{"compound": "Ta2Mn", "space_group": "I4/mmm", "system": "(001) surface, 4.8 Å film", "method": "r2SCAN+SOC", "DOS within ~0.2 eV of EF [states/eV per atom]": 1.055, "maximum atom-resolved spin moment [μ_B]": 0.971, "maximum on-site orbital magnetic moment (absolute value) [μ_B]": 0.012}
{"compound": "(10-10)-oriented RhPdO2 delafossite surface", "system": "5.2 Å thick film", "method": "HSE06", "DOS within ~0.2 eV of EF [states/eV per atom]": 0.285}